Computed values

We ran rev-vdW-DF2 on a 2D form of MoTe2 (two layers, turned 180°, Te over a hollow) (remark: doubtful) and found that its centre-to-centre interlayer spacing is 7.219 Å.